Li3Pd2Be13 [P-6m2], (10-10) surface
functional: PBEsol
surface energy: 1.9 J/m2